Calculated properties

According to r2SCAN meta-GGA, Cd5Hg7 (No. 12) has a density of 11.22 g cm⁻³, an E_hull (compound itself excluded from the hull) of 16 meV atom⁻¹, a crystal binding energy relative to isolated atoms of 0.70 eV/atom and a DOS at the Fermi level of 0.32 per eV per atom. At the r2SCAN meta-GGA level, Ba4PdO6 (R-3c) shows a density of 6.51 g cm⁻³, an E_hull (compound itself excluded from the hull) of -12 meV atom⁻¹ and a crystal binding energy relative to isolated atoms of 4.98 eV/atom. According to r2SCAN meta-GGA, Al2AuNb (No. 123) has a density of 8.75 g cm⁻³, an E_hull (compound itself excluded from the hull) of 178 meV atom⁻¹, a crystal binding energy relative to isolated atoms of 4.57 eV/atom and a DOS at the Fermi level of 0.34 per eV per atom. According to r2SCAN meta-GGA, CdHg2S2Se (No. 36) has a density of 6.75 g cm⁻³, an E_hull (compound itself excluded from the hull) of 33 meV atom⁻¹ and a crystal binding energy relative to isolated atoms of 2.14 eV/atom.